Calculated properties

| Crystal | Symmetry | System | Theory | Remark | Result | experiment |
|---|---|---|---|---|---|---|
| β-TaNO | P2_1/c, monoclinic | phosphorus atom occupying an oxygen lattice site, site fraction 1/8 | DFT-PBE | doubtful | theoretical widest DOS gap near the Fermi level E_F 0.343 eV | undoped TaNO (P21/c): band gap = 2.5 eV |
| Ta-Pb compound Ta3Pb | Pm-3n, cubic | - | DFT-PBEsol | doubtful | mean density of states in a window of roughly ±0.4 eV centred on E_F 0.883 states/eV per atom | - |
| cuprostibite (Cu2Sb) | - | (001) surface plane, 18.5 Å thick layer | DFT-PBE | - | work function Φ 4.46 eV | - |
| InGaMgO4 | R3m | (11-20) surface, 5.0 Å film | PBE0 | - | electron affinity 3.25 eV | - |
| face-centered cubic Ti(110) surface | - | 14.3 Å thick layer | DFT-PBEsol | - | work function Φ 3.39 eV | Ti (P63/mmc): work function = 4.33 eV (approximate) |
| Ga2AlP2As | I-4m2 | (100) surface, 3.9 Å film | DFT-r2SCAN | - | VBM depth below vacuum 5.71 eV | - |
| Hf3Zr2S3Se7 | P3m1, trigonal | neutral selenium vacancy (site 2 of 7), 45-atom simulation cell, with respect to the elemental phases | DFT-r2SCAN | doubtful: it includes the strain energy of another functional's geometry | E_form 3.37 eV | - |
| iron nickel boride FeNiB2 | Pmn2_1, orthorhombic | - | DFT-PBE | - | lattice constant a 3.073 Å; lattice parameter b 5.200 Å; unit-cell parameter c 3.964 Å; ρ_calc 7.140 g/cm³; mean distance to the closest neighbouring atom 1.967 Å; shortest nearest-neighbor distance 1.845 Å | - |
| Fe(001) surface | Fm-3m, cubic | 3.4 Å thick layer | DFT-PBE | - | mean density of states in a window of roughly ±0.2 eV centred on E_F 0.851 states/eV per atom; spin polarization ratio near the Fermi energy -40.73 % | - |
| orthorhombic NaO4Cl | - | - | DFT-PBEsol | - | lattice constant a 7.086 Å; lattice parameter b 6.425 Å; unit-cell parameter c 7.107 Å | a = 6.49 Å (oC24, on the paper's own axes) |
| fluorite-type LuH2(111) surface | Fm-3m, cubic | 5.8 Å thick layer | r2SCAN+D3(BJ) | doubtful: it includes the strain energy of another functional's geometry | surface energy γ 1.16 J m⁻² | - |
| B2 RhIn(110) surface | - | 6.8 Å thick layer | DFT-PBEsol | - | surface energy γ 1.31 J m⁻² | - |
| ordered PbS0.6Se0.4(010) surface | Immm, orthorhombic | 12.2 Å thick layer | DFT-r2SCAN | - | mean distance to the closest neighbouring atom 2.773 Å; film thickness (nucleus to nucleus) 9.168 Å; shortest nearest-neighbor distance 2.712 Å | - |
| titanium sulfide TiS | - | slab model of the (11-20) surface, thickness of about 11 Å, with substitution of the outermost S by Te | PW91 | - | work function Φ 3.71 eV | - |
| lithium silver aluminum nitride Li2AgAlN2 | Pmn2_1, orthorhombic | (100) surface plane, 4.8 Å thick layer | DFT (LDA) | doubtful: the cells may differ in a second way, such as a distortion that only some of them made, so their differences needn't come from the stated change | theoretical direct band gap 0.814 eV | - |
| ordered Mg0.5Hg0.5O | C2, monoclinic | - | DFT-PBEsol | - | ρ_calc 7.393 g/cm³; mean distance to the closest neighbouring atom 2.049 Å; average nearest-neighbor distance around Hg (CN = 4) 2.252 Å | - |